Relaxed structures from a DFT study of Ir at the coincidence interface of Cu(111) with bcc Ta(110)

They can include metastable forms and reference structures, such as a clean host or a free molecule. Learned potentials proposed many of the starting structures, and made any amorphous part.

A periodic cell (Cu97IrTa40), relaxed in r2SCAN with the first 24 atoms held:
138
Lattice="7.5846 4.379 0 -2.5282 8.7579 0 0.9129 1.7468 23.9855" pbc="T T T"
Ta 0.338 3.872 20.048
Ta 3.619 4.77 20.002
Ta 6.896 5.652 20.015
Ta 4.634 7.392 20.05
Ta -0.975 8.268 20.037
Ta 0.043 10.903 19.997
Ta 3.338 11.817 20.033
Ta 1.357 6.507 20.109
Ta 2.33 9.189 20.098
Ta 5.619 10.016 20.083
Cu 1.108 2.26 22.237
Cu 2.27 4.449 22.222
Cu 5.094 4.63 22.236
Cu 1.385 11.192 22.22
Cu 3.554 6.615 22.31
Cu 6.22 6.824 22.319
Cu 0.084 9.008 22.298
Cu 5.026 13.202 22.303
Cu 4.904 8.844 22.408
Cu 3.815 10.988 22.425
Cu 6.289 11.154 22.401
Cu 7.389 9.021 22.455
Cu 1.112 6.769 22.619
Cu 2.482 8.844 22.604
Cu 2.807 2.078 0.334
Cu 0.25 2.032 0.408
Cu 4.064 4.236 0.399
Cu 6.588 4.225 0.39
Cu -0.971 8.659 0.375
Cu 2.805 10.801 0.415
Cu 1.521 4.197 0.498
Cu 5.31 6.408 0.501
Cu 1.531 8.639 0.505
Cu 4.075 8.588 0.509
Cu 5.351 10.828 0.452
Cu -1.029 4.23 0.59
Cu 0.247 6.45 0.599
Cu 2.803 6.37 0.551
Cu 1.553 1.323 2.462
Cu 2.815 3.495 2.494
Cu 5.341 3.498 2.477
Cu 4.061 5.666 2.549
Cu 6.604 5.679 2.498
Cu 1.532 10.082 2.507
Cu 4.053 10.06 2.519
Cu 5.338 12.267 2.484
Cu 0.267 3.48 2.55
Cu -1.028 5.684 2.599
Cu 1.515 5.666 2.585
Cu 0.25 7.894 2.567
Cu 2.773 7.864 2.558
Cu 5.298 7.855 2.585
Cu 0.287 0.569 4.544
Cu 1.548 2.761 4.562
Cu 4.075 2.761 4.559
Cu 0.241 4.934 4.628
Cu 2.79 4.941 4.599
Cu 5.334 4.944 4.555
Cu -1.021 7.131 4.629
Cu 1.5 7.121 4.629
Cu 4.023 7.125 4.621
Cu 6.58 7.131 4.588
Cu 0.264 9.331 4.591
Cu 2.777 9.309 4.596
Cu 5.287 9.306 4.643
Cu 4.066 11.502 4.555
Cu 0.291 2.034 6.586
Cu 2.809 2.025 6.628
Cu 1.516 4.222 6.646
Cu 4.062 4.214 6.612
Cu 6.602 4.171 6.572
Cu 5.293 6.409 6.608
Cu 2.795 10.74 6.624
Cu 0.232 6.382 6.71
Cu 2.754 6.391 6.695
Cu -1.001 8.577 6.667
Cu 1.51 8.556 6.679
Cu 4.017 8.564 6.726
Cu 6.561 8.581 6.687
Cu 5.297 10.745 6.707
Cu 2.776 3.518 8.647
Ir 6.589 5.654 8.638
Cu 2.785 12.163 8.616
Cu 0.27 3.499 8.72
Cu 4.033 5.696 8.699
Cu 1.52 9.986 8.681
Cu -0.992 10.06 8.681
Cu 5.295 12.18 8.75
Cu -1.008 5.661 8.8
Cu 1.509 5.657 8.801
Cu 0.248 7.831 8.775
Cu 5.317 7.88 8.783
Cu 4.021 9.99 8.831
Cu 2.767 7.815 8.867
Cu 5.299 4.787 10.632
Cu 1.437 11.467 10.588
Cu 1.579 2.807 10.785
Cu 2.913 5.026 10.848
Cu 6.66 6.995 10.809
Cu 0.118 9.365 10.754
Cu 5.24 13.627 10.828
Cu 0.268 4.833 10.901
Cu -1.076 7.17 10.866
Cu 4.214 7.184 10.94
Cu 5.378 9.368 10.93
Cu 3.888 11.392 10.926
Cu 1.41 7.033 10.977
Cu 2.596 9.219 10.984
Ta 0.919 1.726 13.12
Ta 1.924 4.345 13.145
Ta 5.313 5.312 13.098
Ta 1.791 11.383 13.09
Ta -0.284 6.132 13.182
Ta 2.951 6.969 13.192
Ta 6.264 7.937 13.172
Ta 0.744 8.733 13.157
Ta 3.983 9.601 13.194
Ta 5.024 12.228 13.167
Ta 3.62 4.791 15.399
Ta 6.901 5.684 15.419
Ta -0.934 8.296 15.438
Ta 0.079 10.92 15.384
Ta 3.359 11.81 15.43
Ta 0.332 3.927 15.452
Ta 1.343 6.545 15.481
Ta 4.614 7.42 15.463
Ta 2.351 9.176 15.473
Ta 5.629 10.052 15.474
Ta 0.96 1.719 17.721
Ta 1.972 4.35 17.737
Ta 5.247 5.224 17.721
Ta 1.704 11.352 17.723
Ta -0.304 6.089 17.8
Ta 2.969 6.981 17.785
Ta 6.261 7.847 17.765
Ta 0.703 8.722 17.774
Ta 3.98 9.609 17.795
Ta 5.002 12.23 17.75

A slab (Cu98IrTa40), relaxed in r2SCAN with the first 24 atoms held:
139
Lattice="7.5846 4.379 0 -2.5282 8.7579 0 0 0 34.55" pbc="T T F"
Ta 2.571 2.145 13.294
Ta 0.338 3.872 13.345
Ta 3.619 4.77 13.299
Ta 6.896 5.652 13.312
Ta 4.634 7.392 13.348
Ta -0.975 8.268 13.334
Ta 3.338 11.817 13.331
Ta 1.357 6.507 13.406
Ta 2.33 9.189 13.396
Ta 5.619 10.016 13.38
Cu 1.108 2.26 15.534
Cu 3.913 2.434 15.518
Cu 2.27 4.449 15.52
Cu 5.094 4.63 15.534
Cu 7.554 4.444 15.601
Cu 3.554 6.615 15.607
Cu 6.22 6.824 15.617
Cu 0.084 9.008 15.596
Cu -1.296 6.775 15.698
Cu 4.904 8.844 15.705
Cu 3.815 10.988 15.722
Cu -0.196 4.642 15.753
Cu 1.112 6.769 15.916
Cu 2.482 8.844 15.901
Ir 5.627 10.027 4.804
Ta 0.935 1.7 6.441
Ta 5.26 5.22 6.442
Ta 6.252 7.874 6.394
Ta 5.001 12.182 6.393
Ta 4.228 2.624 6.482
Ta 1.967 4.296 6.483
Ta -0.239 6.123 6.521
Ta 2.941 6.897 6.501
Ta 0.726 8.78 6.5
Ta 3.907 9.554 6.521
Ta 2.584 2.146 8.697
Ta 0.302 3.898 8.708
Ta 3.61 4.773 8.698
Ta 6.89 5.65 8.656
Ta 4.612 7.404 8.706
Ta -0.944 8.271 8.704
Ta 3.366 11.78 8.704
Ta 1.354 6.525 8.788
Ta 2.314 9.15 8.786
Ta 5.627 10.027 8.777
Ta 0.952 1.706 11.012
Ta 4.237 2.588 11.032
Ta 1.957 4.333 11.034
Ta 5.244 5.213 11.015
Ta 5.003 12.215 11.049
Ta -0.313 6.073 11.092
Ta 2.973 6.969 11.072
Ta 6.251 7.838 11.059
Ta 0.695 8.709 11.071
Ta 3.982 9.601 11.085
Cu 3.727 3.844 17.625
Cu -0.076 1.615 17.683
Cu 2.478 1.67 17.66
Cu 1.17 3.799 17.704
Cu 6.257 3.813 17.702
Cu 4.983 6.001 17.691
Cu -1.309 8.219 17.736
Cu 2.444 5.965 17.79
Cu 3.729 8.14 17.84
Cu 6.232 8.173 17.793
Cu 2.458 10.407 17.786
Cu 5.001 10.359 17.796
Cu -0.105 5.995 17.875
Cu 1.172 8.217 17.881
Cu 1.207 0.914 19.778
Cu -0.059 3.08 19.809
Cu 2.474 3.102 19.763
Cu 4.989 3.107 19.794
Cu 3.736 5.273 19.797
Cu 6.263 5.281 19.781
Cu 1.184 9.68 19.844
Cu 3.71 9.65 19.847
Cu 4.985 11.851 19.806
Cu -1.352 5.257 19.877
Cu 1.192 5.259 19.851
Cu 2.448 7.449 19.873
Cu 4.99 7.444 19.851
Cu -0.091 7.467 19.877
Cu 1.208 2.369 21.862
Cu 3.726 2.378 21.875
Cu -0.072 4.544 21.906
Cu 2.467 4.552 21.878
Cu 4.997 4.56 21.869
Cu 7.523 4.559 21.862
Cu -1.349 6.739 21.908
Cu 1.184 6.734 21.917
Cu 3.721 6.733 21.903
Cu 6.26 6.739 21.886
Cu -0.075 8.939 21.896
Cu 2.448 8.931 21.907
Cu 4.973 8.922 21.913
Cu 3.719 11.126 21.881
Cu -0.06 1.63 23.94
Cu 2.463 1.634 23.947
Cu 1.2 3.817 23.95
Cu 3.73 3.822 23.946
Cu 6.256 3.822 23.941
Cu -0.077 6.003 23.969
Cu 2.457 6.003 23.961
Cu 4.991 6.006 23.953
Cu -1.336 8.199 23.955
Cu 1.188 8.196 23.966
Cu 3.715 8.192 23.967
Cu 6.248 8.193 23.963
Cu 2.457 10.39 23.953
Cu 4.979 10.384 23.963
Cu 1.196 0.904 26.008
Cu -0.068 3.091 26.01
Cu 2.462 3.094 26.009
Cu 4.989 3.094 26.007
Cu -1.34 5.278 26.022
Cu 1.191 5.279 26.017
Cu 3.724 5.282 26.014
Cu 6.255 5.282 26.006
Cu -0.075 7.469 26.021
Cu 2.453 7.468 26.021
Cu 4.984 7.468 26.019
Cu 1.193 9.661 26.015
Cu 3.717 9.658 26.018
Cu 4.984 11.85 26.012
Cu 1.195 2.365 28.05
Cu 3.723 2.366 28.052
Cu -0.072 4.553 28.058
Cu 2.458 4.554 28.055
Cu 4.988 4.555 28.051
Cu 7.515 4.555 28.051
Cu -1.337 6.743 28.061
Cu 1.191 6.742 28.063
Cu 3.72 6.743 28.06
Cu 6.25 6.743 28.053
Cu -0.071 8.934 28.057
Cu 2.455 8.933 28.061
Cu 4.983 8.932 28.062
Cu 3.721 11.123 28.055

A slab (Cu97IrTa40), relaxed in r2SCAN with the first 24 atoms held:
138
Lattice="7.5846 4.379 0 -2.5282 8.7579 0 0 0 34.55" pbc="T T F"
Ta 2.571 2.145 13.294
Ta 0.338 3.872 13.345
Ta 3.619 4.77 13.299
Ta 6.896 5.652 13.312
Ta 4.634 7.392 13.348
Ta -0.975 8.268 13.334
Ta 3.338 11.817 13.331
Ta 1.357 6.507 13.406
Ta 2.33 9.189 13.396
Ta 5.619 10.016 13.38
Cu 1.108 2.26 15.534
Cu 3.913 2.434 15.518
Cu 2.27 4.449 15.52
Cu 5.094 4.63 15.534
Cu 7.554 4.444 15.601
Cu 3.554 6.615 15.607
Cu 6.22 6.824 15.617
Cu 0.084 9.008 15.596
Cu -1.296 6.775 15.698
Cu 4.904 8.844 15.705
Cu 3.815 10.988 15.722
Cu -0.196 4.642 15.753
Cu 1.112 6.769 15.916
Cu 2.482 8.844 15.901
Ta 0.951 1.711 6.496
Ta 4.236 2.575 6.501
Ta 1.959 4.341 6.501
Ta 5.245 5.205 6.497
Ta -0.32 6.085 6.512
Ta 2.972 6.966 6.512
Ta 6.254 7.837 6.505
Ta 0.694 8.708 6.51
Ta 3.989 9.589 6.515
Ta 5.001 12.217 6.504
Ta 2.592 2.144 8.713
Ta 0.312 3.9 8.727
Ta 3.603 4.774 8.714
Ta 6.89 5.649 8.713
Ta 1.326 6.525 8.745
Ta 4.612 7.402 8.736
Ta -0.944 8.272 8.733
Ta 2.341 9.149 8.744
Ta 5.627 10.026 8.746
Ta 3.355 11.775 8.723
Ta 0.956 1.706 11.031
Ta 4.231 2.579 11.038
Ta 1.963 4.341 11.041
Ta 5.242 5.212 11.034
Ta -0.311 6.075 11.096
Ta 2.967 6.972 11.078
Ta 6.252 7.835 11.066
Ta 0.701 8.705 11.077
Ta 3.981 9.597 11.088
Ta 5.003 12.216 11.055
Cu 3.728 3.844 17.626
Cu -0.073 1.616 17.683
Cu 2.479 1.671 17.661
Cu 1.171 3.8 17.702
Cu 6.258 3.815 17.701
Cu 4.985 6.001 17.69
Cu -1.307 8.219 17.738
Cu 2.447 5.965 17.788
Cu 3.731 8.14 17.838
Cu 6.234 8.175 17.792
Cu 2.459 10.407 17.785
Cu 5.003 10.361 17.797
Cu -0.104 5.997 17.876
Cu 1.174 8.217 17.881
Cu 1.21 0.916 19.78
Cu -0.055 3.083 19.807
Cu 2.477 3.106 19.763
Cu 4.993 3.108 19.795
Cu 1.198 5.262 19.849
Cu 3.742 5.275 19.795
Cu 6.267 5.283 19.781
Cu 4.994 7.447 19.847
Cu 1.186 9.683 19.844
Cu 3.714 9.652 19.843
Cu 4.987 11.853 19.809
Cu -1.347 5.261 19.878
Cu -0.086 7.469 19.88
Cu 2.452 7.451 19.87
Cu 1.212 2.373 21.863
Cu 3.728 2.378 21.876
Cu -0.063 4.549 21.906
Cu 2.477 4.555 21.878
Cu 5.005 4.559 21.869
Cu 7.526 4.56 21.867
Cu -1.342 6.742 21.913
Cu 1.194 6.737 21.917
Cu 3.728 6.735 21.898
Cu 6.268 6.742 21.882
Cu -0.074 8.941 21.899
Cu 2.451 8.933 21.903
Cu 4.98 8.926 21.908
Cu 3.724 11.123 21.883
Cu -0.047 1.633 23.942
Cu 3.735 3.821 23.943
Cu 6.265 3.818 23.945
Cu 5 5.995 23.941
Cu 3.712 8.203 23.95
Cu 6.269 8.203 23.948
Cu 2.463 1.637 23.954
Cu 1.214 3.826 23.95
Cu -0.066 6.017 23.971
Cu 2.463 6.007 23.959
Cu -1.334 8.203 23.966
Cu 1.19 8.205 23.965
Cu 2.459 10.395 23.953
Cu 4.987 10.393 23.964
Cu 1.207 0.91 26.022
Cu -0.026 3.1 26.02
Cu 2.47 3.099 26.016
Cu 4.997 3.1 26.014
Cu -1.313 5.318 26.031
Cu 1.204 5.291 26.023
Cu 3.716 5.261 26.021
Cu 6.281 5.264 26.016
Cu -0.067 7.483 26.03
Cu 2.43 7.48 26.028
Cu 1.195 9.675 26.02
Cu 3.711 9.696 26.027
Cu 4.995 11.859 26.027
Ir 4.993 7.477 26.057
Cu -0.049 0.187 28.08
Cu 1.216 2.37 28.074
Cu 3.738 2.377 28.062
Cu -0.051 4.57 28.081
Cu 2.46 4.558 28.073
Cu 4.997 4.553 28.072
Cu 1.191 6.748 28.082
Cu 3.697 6.736 28.105
Cu 6.293 6.736 28.1
Cu -1.329 6.763 28.087
Cu -0.055 8.944 28.07
Cu 2.455 8.952 28.078
Cu 4.991 8.979 28.103
Cu 3.734 11.148 28.081

A slab (Cu97IrTa40), relaxed in r2SCAN with the first 24 atoms held:
138
Lattice="7.5846 4.379 0 -2.5282 8.7579 0 0 0 34.55" pbc="T T F"
Ta 2.571 2.145 13.294
Ta 0.338 3.872 13.345
Ta 3.619 4.77 13.299
Ta 6.896 5.652 13.312
Ta 4.634 7.392 13.348
Ta -0.975 8.268 13.334
Ta 3.338 11.817 13.331
Ta 1.357 6.507 13.406
Ta 2.33 9.189 13.396
Ta 5.619 10.016 13.38
Cu 1.108 2.26 15.534
Cu 3.913 2.434 15.518
Cu 2.27 4.449 15.52
Cu 5.094 4.63 15.534
Cu 7.554 4.444 15.601
Cu 3.554 6.615 15.607
Cu 6.22 6.824 15.617
Cu 0.084 9.008 15.596
Cu -1.296 6.775 15.698
Cu 4.904 8.844 15.705
Cu 3.815 10.988 15.722
Cu -0.196 4.642 15.753
Cu 1.112 6.769 15.916
Cu 2.482 8.844 15.901
Ir 2.344 9.148 4.804
Ta 4.239 2.54 6.39
Ta 1.979 4.352 6.446
Ta 5.227 5.194 6.443
Ta 2.969 7.002 6.4
Ta 0.946 1.756 6.481
Ta -0.352 6.013 6.506
Ta 6.263 7.79 6.488
Ta 0.616 8.671 6.515
Ta 4.067 9.625 6.519
Ta 5.034 12.286 6.498
Ta 2.605 2.145 8.695
Ta 0.323 3.897 8.712
Ta 3.603 4.774 8.658
Ta 6.882 5.649 8.698
Ta 1.326 6.525 8.717
Ta 4.602 7.399 8.717
Ta 3.355 11.774 8.694
Ta -0.971 8.271 8.777
Ta 2.342 9.149 8.776
Ta 5.655 10.025 8.789
Ta 0.961 1.714 11.026
Ta 4.234 2.575 11.031
Ta 1.967 4.341 11.022
Ta 5.237 5.213 11.015
Ta -0.305 6.073 11.089
Ta 2.965 6.976 11.071
Ta 6.249 7.828 11.059
Ta 0.703 8.708 11.074
Ta 3.981 9.593 11.086
Ta 4.994 12.219 11.051
Cu 3.728 3.844 17.625
Cu -0.076 1.614 17.683
Cu 2.478 1.669 17.659
Cu 1.171 3.798 17.704
Cu 6.257 3.813 17.702
Cu 4.984 6.002 17.689
Cu -1.309 8.218 17.736
Cu 2.445 5.965 17.789
Cu 3.729 8.14 17.841
Cu 6.233 8.173 17.792
Cu 2.458 10.406 17.787
Cu 5.001 10.358 17.795
Cu -0.105 5.994 17.876
Cu 1.172 8.216 17.882
Cu 1.208 0.913 19.778
Cu -0.058 3.079 19.806
Cu 2.477 3.102 19.762
Cu 4.99 3.106 19.797
Cu 1.195 5.259 19.849
Cu 3.74 5.274 19.796
Cu 6.264 5.28 19.782
Cu 1.184 9.679 19.845
Cu 3.71 9.651 19.849
Cu 4.985 11.85 19.807
Cu -1.352 5.256 19.877
Cu 2.45 7.449 19.874
Cu 4.991 7.445 19.85
Cu -0.091 7.466 19.878
Cu 1.211 2.366 21.859
Cu 3.73 2.374 21.878
Cu -0.069 4.541 21.901
Cu 2.474 4.55 21.875
Cu 5.001 4.559 21.871
Cu 7.524 4.556 21.863
Cu -1.349 6.735 21.91
Cu 1.186 6.731 21.916
Cu 3.725 6.734 21.901
Cu 6.263 6.739 21.881
Cu -0.076 8.935 21.896
Cu 2.449 8.931 21.909
Cu 4.975 8.923 21.915
Cu 3.721 11.125 21.889
Cu -0.06 1.628 23.934
Cu 2.464 1.629 23.945
Cu 1.207 3.815 23.941
Cu 3.737 3.818 23.945
Cu 6.258 3.818 23.951
Cu -0.076 5.998 23.964
Cu 2.464 6.003 23.956
Cu 4.996 6.008 23.95
Cu -1.341 8.192 23.954
Cu 1.187 8.193 23.964
Cu 3.716 8.197 23.968
Cu 6.252 8.193 23.958
Cu 2.461 10.389 23.963
Cu 4.977 10.384 23.976
Cu 1.199 0.898 25.995
Cu -0.062 3.091 25.997
Cu 2.467 3.092 25.997
Cu 5.01 3.083 26.041
Cu -1.346 5.282 26.02
Cu 1.196 5.279 26.007
Cu 3.726 5.277 26.001
Cu 6.258 5.274 26.004
Cu -0.076 7.469 26.009
Cu 2.459 7.467 26.012
Cu 4.984 7.47 26.006
Cu 1.205 9.663 26.013
Cu 4.965 11.837 26.05
Cu 3.719 9.682 26.056
Cu -0.053 0.198 28.018
Cu 1.196 2.372 28.047
Cu 3.704 2.361 28.019
Cu -0.068 4.551 28.05
Cu 2.464 4.55 28.046
Cu 4.98 4.576 28.017
Cu -1.311 6.741 28.028
Cu 6.257 6.739 28.05
Cu 2.443 8.909 28.031
Cu 5 8.908 28.03
Cu 1.198 6.732 28.06
Cu 3.719 6.747 28.057
Cu -0.07 8.93 28.052

A slab (Cu97IrTa40), relaxed in r2SCAN with the first 24 atoms held:
138
Lattice="7.5846 4.379 0 -2.5282 8.7579 0 0 0 34.55" pbc="T T F"
Ta 2.571 2.145 13.294
Ta 0.338 3.872 13.345
Ta 3.619 4.77 13.299
Ta 6.896 5.652 13.312
Ta 4.634 7.392 13.348
Ta -0.975 8.268 13.334
Ta 3.338 11.817 13.331
Ta 1.357 6.507 13.406
Ta 2.33 9.189 13.396
Ta 5.619 10.016 13.38
Cu 1.108 2.26 15.534
Cu 3.913 2.434 15.518
Cu 2.27 4.449 15.52
Cu 5.094 4.63 15.534
Cu 7.554 4.444 15.601
Cu 3.554 6.615 15.607
Cu 6.22 6.824 15.617
Cu 0.084 9.008 15.596
Cu -1.296 6.775 15.698
Cu 4.904 8.844 15.705
Cu 3.815 10.988 15.722
Cu -0.196 4.642 15.753
Cu 1.112 6.769 15.916
Cu 2.482 8.844 15.901
Ta 0.951 1.711 6.497
Ta 4.236 2.575 6.5
Ta 1.959 4.341 6.502
Ta 5.245 5.206 6.497
Ta -0.32 6.085 6.511
Ta 2.972 6.967 6.513
Ta 6.254 7.837 6.505
Ta 0.694 8.709 6.51
Ta 3.989 9.589 6.514
Ta 5 12.217 6.505
Ta 2.592 2.144 8.713
Ta 0.312 3.9 8.727
Ta 3.602 4.774 8.714
Ta 6.89 5.649 8.714
Ta 1.326 6.525 8.746
Ta 4.613 7.403 8.736
Ta -0.944 8.272 8.733
Ta 2.341 9.149 8.745
Ta 5.628 10.027 8.746
Ta 3.355 11.776 8.723
Ta 0.956 1.706 11.031
Ta 4.231 2.579 11.038
Ta 1.962 4.342 11.041
Ta 5.241 5.212 11.035
Ta -0.311 6.076 11.096
Ta 2.967 6.973 11.078
Ta 6.252 7.835 11.066
Ta 0.702 8.704 11.077
Ta 3.981 9.597 11.088
Ta 5.003 12.217 11.055
Cu 3.729 3.844 17.624
Cu -0.074 1.616 17.683
Cu 2.48 1.672 17.659
Cu 1.171 3.8 17.704
Cu 6.259 3.814 17.702
Cu 4.985 6.001 17.691
Cu -1.307 8.22 17.735
Cu 2.446 5.964 17.789
Cu 3.731 8.139 17.84
Cu 6.234 8.174 17.794
Cu 2.461 10.407 17.785
Cu 5.003 10.359 17.796
Cu -0.105 5.996 17.875
Cu 1.174 8.217 17.881
Cu 1.212 0.917 19.777
Cu -0.055 3.08 19.811
Cu 2.477 3.105 19.762
Cu 4.991 3.109 19.792
Cu 3.739 5.273 19.796
Cu 6.267 5.282 19.781
Cu 3.714 9.649 19.845
Cu 1.189 9.682 19.842
Cu 4.99 11.852 19.803
Cu -1.347 5.257 19.878
Cu 1.195 5.261 19.852
Cu 2.451 7.448 19.873
Cu 4.994 7.444 19.851
Cu -0.086 7.47 19.877
Cu -0.052 0.182 21.858
Cu 1.214 2.369 21.866
Cu 3.729 2.379 21.87
Cu -0.067 4.541 21.91
Cu 2.471 4.553 21.88
Cu 5.002 4.56 21.864
Cu -1.341 6.739 21.904
Cu 1.188 6.734 21.922
Cu 3.727 6.73 21.903
Cu 6.265 6.736 21.889
Cu -0.068 8.94 21.896
Cu 2.454 8.927 21.903
Cu 4.98 8.918 21.91
Cu 3.725 11.124 21.873
Cu -0.052 1.63 23.946
Cu 3.734 3.824 23.944
Cu 6.264 3.827 23.924
Cu 2.459 10.389 23.937
Cu 4.989 10.382 23.947
Cu 2.471 1.634 23.953
Cu 1.207 3.816 23.956
Cu -0.073 6.002 23.974
Cu 2.463 6.004 23.967
Cu 4.996 6.004 23.957
Cu -1.326 8.2 23.953
Cu 1.195 8.197 23.973
Cu 3.722 8.191 23.965
Cu 6.253 8.191 23.968
Cu 1.205 0.905 26.017
Cu -0.06 3.093 26.016
Cu 2.474 3.092 26.016
Cu 4.989 3.102 25.978
Cu -1.329 5.278 26.028
Cu 1.202 5.281 26.021
Cu 3.735 5.282 26.019
Cu 6.265 5.285 26.011
Cu -0.065 7.469 26.03
Cu 2.463 7.473 26.028
Cu 4.994 7.469 26.028
Cu 3.728 9.646 25.99
Cu 1.202 9.662 26.022
Cu 5.006 11.858 25.983
Ir 3.736 11.125 28.036
Cu -0.044 0.186 28.087
Cu 1.207 2.372 28.052
Cu 3.721 2.375 28.087
Cu -0.063 4.55 28.062
Cu 2.465 4.561 28.06
Cu 4.988 4.567 28.086
Cu -1.309 6.75 28.097
Cu 1.204 6.74 28.064
Cu 3.732 6.744 28.067
Cu 6.264 6.737 28.058
Cu -0.051 8.939 28.066
Cu 2.467 8.923 28.097
Cu 5.001 8.92 28.1
